Computed values

Within PBEsol+U, Ba2SnOS3 [Immm] is found to have a theoretical smallest direct gap of 0.741 eV. SrMgNiGa [R3m] was studied in HSE12, where its theoretical band gap equals 0.00 eV. Ag2InBSe4 [I-4] was studied in DFT (r2SCAN), where its mean electron effective mass equals 0.11 electron masses. Within AM05, MoCo2 [Immm] is found to have a density of states within about 0.2 eV of the Fermi level of 1.314 states/eV per atom, a mean Fermi velocity of 2.748 10⁵ m/s, a spin polarisation near the Fermi level of -31.49 % and a largest spin moment on one atom of 0.509 μB. BaSr2CoSi2O8 [P-3m1] was studied in MACE-MPA-0 (machine-learned potential), where its elastic constant C44 equals 39.39 GPa, its Poisson's ratio (Hill average) equals 0.308, its longitudinal speed of sound in a polycrystal equals 5.683 km/s, its transverse speed of sound in a polycrystal equals 2.992 km/s and its elastic Debye temperature equals 416.5 K. Within r2SCAN+D3(BJ), BeCuAgSiS4 [I-4] is found to have a hole mass (harmonic mean over directions) of 0.603 m_e and a highest zone-centre vibration of the computed cell of 576.7 cm⁻¹. Within rVV10, SnSe (tin(II) selenide) [I4/m] is found to have a formation energy of -0.34 eV per atom. Experiment gives SnSe (Pnma) a formation enthalpy of -92 kJ/mol (298 K). Within DFT (r2SCAN), Pt6InSi [P4/mmm] is found to have a density of 17.75 g/cm³, a mean distance to the nearest neighbour of 2.730 Å, a lattice constant a of 3.953 Å, a lattice constant c of 7.866 Å and a mean distance from the Si site to its 12 nearest neighbours of 2.737 Å. TiSiO4 [F-43m] (+1.5% biaxial strain in the (001) plane) was studied in DFT (r2SCAN), where its energy relative to the unstrained cell equals 2.450 meV/atom and its mean in-plane stress, positive in tension equals 1.345 GPa. Within DFT (r2SCAN), KAgTl2O2 [Cm] is found to have a mean electron effective mass of 0.38 electron masses. Within DFT-LDA, Hf2Ge [I4/mcm] is found to have a volume of 18.3 Å³ per atom. Within PET-OMAD-S+D3(BJ) (machine-learned potential), Al2B3N5 [Imm2] (+2% (001) biaxial strain) is found to have an energy relative to the unstrained cell of 9.135 meV/atom and a mean in-plane stress, positive in tension of 9.627 GPa. Within PET-MAD-S 1.6 (machine-learned potential), LaTi2PdRh [Fmm2] is found to have a highest zone-centre vibration of the computed cell of 307.4 cm⁻¹. SbAs3S2Se4 [Cm] was studied in r2SCAN+rVV10+SOC, where its formation energy equals -0.17 eV per atom. Sr2Ir2AlSi [P4mm] (-3% (001) biaxial strain) was studied in DFT (PBEsol), where its lowest optical phonon at the zone centre (negative if imaginary) equals 103.5 cm⁻¹. Within DFT (r2SCAN), RhSc3S6 [R-3] is found to have a density of 3.609 g/cm³, a mean distance to the nearest neighbour of 2.456 Å, a lattice constant a of 6.383 Å, a lattice constant c of 16.83 Å and a mean distance from Sc to its 6 nearest neighbours of 2.575 Å. Within DFT (PBEsol), Li4Zr2Se3S3 [Cm] is found to have a lowest optical phonon at the zone centre (negative if imaginary) of 47.64 cm⁻¹. Within PET-OMAD-S (machine-learned potential), NaSr2LaTe4 [P2/m] is found to have a shear modulus (Hill average) of 17.23 GPa, a Young's modulus (Hill average) of 44.05 GPa, a Poisson's ratio (Hill average) of 0.278, a longitudinal speed of sound in a polycrystal of 3.321 km/s, a transverse speed of sound in a polycrystal of 1.841 km/s and an elastic Debye temperature of 187.4 K. Within PET-MAD-S 1.6 (machine-learned potential), RbIF2 [P63/mmc] is found to have an elastic constant C11 of 27.77 GPa, an elastic constant C12 of 11.13 GPa, an elastic constant C13 of 12.61 GPa, an elastic constant C33 of 24.97 GPa and an elastic constant C44 of -3.36 GPa. Within SevenNet-l3i5 (machine-learned potential), Mg5HgO6 [C2/m] is found to have a formation energy of -2.19 eV per atom. CoPt2 [Immm] was studied in hybrid DFT (HSE06) (remark: without LO-TO splitting), where its highest zone-center phonon frequency equals 213 cm⁻¹. Within DFT (r2SCAN), LiBC4N4 (LiTCB) [P-43m] is found to have a theoretical smallest direct gap of 6.985 eV. Within r2SCAN+D3(BJ), HfSn2Se6 [R-3] (+2.4% uniaxial strain along [11-20]) is found to have a volume of 26.6 Å³ per atom. Within LAK, Pt6MgAl [Fm-3m] is found to have a formation energy of -0.64 eV per atom.